DFT results

Q: What does HSE12s give for Au2AgIn2Sn (P-4m2) (-2.25% biaxial strain in the (001) plane)?
A: The atomic volume is 23.2 Å^3/atom.

Task: estimate the PET-MAD-S 1.6+D3(BJ) (machine-learned potential) result for MgCd5S6 (Cm) (-2.4% biaxial strain in the (010) plane).
Answer: atomic volume 24.0 Å^3/atom